Computed values

PBEsol+DMFT predicts that a (100)-oriented surface of Mn2FeCo intermetallic (No. 119) (3.5 Å thick) has a largest lasting magnetic moment of any d shell in the paramagnetic regime of 3.873 Bohr magnetons and a largest unscreened (instantaneous) d-shell local moment of 3.963 Bohr magnetons.
DFT-HSE06 gives a neutral Te self-interstitial (Te_i) in AgAlSiTe4 (No. 82) (periodic cell with 35 atoms) a computed maximum gap around the Fermi energy of 1.543 eV and a computed electronic gap between occupied and empty levels of 1.543 eV.
DFT-r2SCAN gives a vanadium atom occupying a Ta lattice site (site 5 of 7) in tantalum tungsten carbide Ta7WC4 (No. 6) (on 1 of 14 sublattice sites) an energy of substitution of 0.4 eV.
DFT-HSE06 gives an As atom occupying a Sb lattice site (AsSb) (site 3 of 3) in indium gallium antimonide In3Ga2Sb5 (No. 22) (on 1 of 15 sublattice sites) an energy of substitution of -0.2 eV.